Task: estimate the r²SCAN result for the As(O) defect in baddeleyite-type HfO2 (charge -1, on the O site with 3 Hf at 2.04 to 2.14 Å, atom: Hf with 6 O at 2.05 to 2.35 Å and 1 As at 2.44 Å, 2.4 Å from the defect).
Answer: ground-state q_Bader(Hf) 2.43 e and shift in the QTAIM atomic charge of Hf from its value in the defect-free crystal -0.22 e